First-principles data

## iridium in Fm-3m, randomly distributed substitutional Ar on Ir sites, 5.8 per 100 lattice sites, atoms at rest, averaged over directions
r²SCAN + Kubo-Greenwood on PBEsol geometries results
residual resistivity ρ0: 29.6 μΩ·cm
ρ_res/c (c = defect concentration): 5.1 μΩ cm per % of sites

## nickel monoaluminide in Pm-3m, randomly distributed substitutional Cl on Ni sites, 6.1 per 100 lattice sites, or 12% of the Ni sites, atoms at rest, averaged over directions
PBEsol + Kubo-Greenwood results
remark: many defects may have changed form on relaxing
residual resistivity ρ0: 96.0 μΩ·cm
ρ_res/c (c = defect concentration): 16 μΩ cm per % of sites